| compound | symmetry | case | method | remark | result |
|---|---|---|---|---|---|
| zinc-blende GaP | F-43m | vacancy of Ga, charge -2, spin 1/2, about C3v symmetry, nucleus: Ga with 4 P at 2.36 to 2.39 Å, 2.36 Å from the atom with the most spin, mean of 3 alike | hybrid DFT (HSE06) | the isotropic part lacks core polarization | ⁶⁹Ga principal hyperfine coupling constant (smallest in magnitude) -36.7 MHz; gallium-69 hyperfine parameter along the principal axis of second-strongest coupling -43.2 MHz; ⁶⁹Ga A-tensor eigenvalue of largest magnitude -46.6 MHz |
| iridium (Ir) | Fm3̄m, #225 | isotropic in-plane tensile strain, (110) orientation, out-of-plane lattice spacing optimized | DFT (PBEsol) | - | average in-plane true stress at 0.8% biaxial strain 6.39 GPa; average in-plane true stress at 2% biaxial strain 15.1 GPa; average in-plane true stress at 4% biaxial strain 27.3 GPa; average in-plane true stress at 6% biaxial strain 36.8 GPa |
| tungsten cluster (n = 2) on a monolayer WSe₂ support | - | - | r2SCAN+rVV10 | this method missed its lab check; reactions weren't searched for, so a lower one may exist | energy of the surface-bond-breaking configuration relative to the lowest-energy intact configuration -4.50 eV |
| OsAl | Pm3̄m, #221 | 0.2 atomic percent excess aluminum | RPBE + transition-state theory with r2SCAN vibrations | the same calculation in r2SCAN missed its lab check on diffusion in compounds; uses lower magnetic states in which it wasn't relaxed; a lower path may exist | activation energy for net-transport (not tracer) diffusion of Al at 300 °C 3.31 eV; log10 of the mass-transport (non-tracer) diffusion coefficient of Al in cm²/s at 100 °C -48.8; log10 of the mass-transport (non-tracer) diffusion coefficient of Al in cm²/s at 300 °C -33.2; log10 of the mass-transport (non-tracer) diffusion coefficient of Al in cm²/s at 400 °C -28.9 |
| bare tetragonal SrTiO3(001), SrO-ended | - | etch step *Sr + *OH + HCl(g) → *Sr-Cl + H2O(g) (HCl turning OH into H2O, with its Cl going to Sr; once the site has reacted with 1 HCl), 1.21 nm² cell | ωB97M-V//r2SCAN+rVV10 | not checked against measurements; a barrierless path may exist; a higher saddle may lie on the way; the saddle covers only a later part of the step; the saddle covers only part of the step | ETS − E_products(ads) 1.60 eV |
| 4H-SiC | P63mc | B on Si's site next to O on C's site, 4H polytype, charge 0, spin 1/2, on the hexagonal site of C and the quasi-cubic site of Si, about Cs symmetry, nucleus: Si with 1 O at 1.85 Å and 3 C at 1.85 to 1.86 Å, 3.6 Å from the atom with the most spin, mean of 2 alike | r2SCAN on HSE06 geometries | - | Voronoi spin population of the atom 0.034 electrons |
| thermal ALD cycle MoCl₄/purge/CH₃CH₂I/purge/H₂/purge for Mo growth on Mo(110) | - | doses: 10 Pa for 2 s then 100 Pa for 10 s then 100 Pa for 10 s, with 5 s purges | a mean-field microkinetic model on optB88-vdW//rev-vdW-DF2 (worse than guessing on published processes) | this model missed its lab check; self-limited growth | net number of Mo atoms deposited per unit area per cycle at 400 °C 0.52 atoms/nm² |
| Si(001)-2x1 with a chemisorbed H layer | - | band of the Ge-H stretch of GeH2 bonded to two Si (the higher in wavenumber of 2 such; one mode per cell) at the reacting site before the step H* + H* → H2(g) (with one atom from each of two neighbouring top atoms that aren't dimerised (SiH-H and GeH-H); each site atom also has an outer H), supercell cross-section 2.4 nm² | r2SCAN+rVV10 | - | harmonic vibrational wavenumber ν̃ 2122 cm⁻¹; ν_anh (Morse estimate) 2044 cm⁻¹; ω_harm (D in place of H) 1512 cm⁻¹ |
| titanium disilicide (TiSi₂) | Fddd, #70 | Clᵢ migration, stable configuration: substitutional Cl plus the Si it ejects, parallel to [001], the direction of highest diffusivity, shortest cell edge a, longest c, in 1 bar Cl₂, treated as a dilute solid solution with no compound phases forming | r2SCAN + harmonic transition-state theory | not checked against measurements | common logarithm of the permeability coefficient in atoms per metre per second at 100 °C -46.1; common logarithm of the permeability coefficient in atoms per metre per second at 400 °C -17.9; common logarithm of the permeability coefficient in atoms per metre per second at 800 °C -4.8 |
| reaction SnF(NH₂)(g) → Sn(NH₂)(g) + F(g) | - | - | r2SCAN-D4//ωB97X-D3(BJ) | not checked against measurements | ΔE_diss(0 K) 5.25 eV |
| beta-silicon nitride | P6₃/m, #176 | B substitutional on N, 2c position of the N sublattice (on the triad axis), uncharged, B displaced from the site on relaxation, 1E20 defects/cm3 | r2SCAN + T-matrix and Boltzmann transport | this method missed its lab check; this method makes the pure crystal's conductivity far too high | 300 K lattice thermal conductivity k⊥c 99.3 W/m·K; κph(300 K) along c 200 W/m·K |
| amorphous Al₂O₃ with 7.2 OH/nm² | - | reaction [C2H5O]* + Ru(EtCp)2 → EtCp* + [C2H5O]Ru(EtCp) (Ru(EtCp)2 = bis(ethylcyclopentadienyl)ruthenium) at a full inhibitor layer of ethanol (bound by EtOH + OH* → C2H5O* + H2O; 5.4 per nm²), less one molecule per cell,, simulation cell cross-section 1.11 nm² | optB88-vdW//r2SCAN+rVV10 | not checked against measurements; one patch of a glass that a learned potential made; the slab has a lower form | ΔEr for non-interacting reactants going to non-interacting products 3.44 eV |
| dissociative (e,2e) reaction of gas-phase BiBr₃ leading to neutral BiBr₂ and the Br⁺ ion | - | - | r2SCAN-D4//ωB97X-D3(BJ) | not checked against measurements | thermochemical threshold at 0 K 14.44 eV |
| amorphous SiO₂ with 1.4 free OH groups per nm² | - | one impact of a neutral 5 eV H atom, incident along the normal, aimed at a point 0.1 Å from the highest Si atom, on a line that passes 1.28 Å from O at the top and 1.96 Å from H 0.1 Å above the top, slab at 0 K | r2SCAN molecular dynamics | one trajectory, not a mean; a learned potential made the glass | maximum E_recoil over all H atoms of the slab 0.03 eV |
| Ti₂AlC MAX phase | P6₃/mmc, #194 | at the r2SCAN equilibrium geometry | LAK + Boltzmann transport with a constant relaxation time | the same calculation in r2SCAN missed its lab check on Hall coefficients for a constant mean free path; so anisotropic that a polycrystal's value can lie far from the mean | weak-field ordinary Hall coefficient at 295 K with the magnetic field along the a axis -6.63 ×10⁻¹⁰ m³/C; normal Hall coefficient at 295 K in a weak magnetic field parallel to c (negative for n-type conduction) 1.14 ×10⁻¹⁰ m³/C; directional mean of the ordinary Hall coefficient for ωcτ ≪ 1 at 295 K (RH < 0 for electrons) -4.04 ×10⁻¹⁰ m³/C |
| O vacancy in a stack of amorphous HfO2 and amorphous SiO2 between TiN(001) electrodes with 1.7 more O per nm² | - | 6.5 Å from the electrode's outer plane at interface 2 (with the amorphous SiO2), in the amorphous SiO2, at a site bonded to 2 Si, 8.6×10¹³ per cm² | LAK | one site in one model; unstable Bader basins | electrons donated by the defect to the electrode (Bader) 0.00 |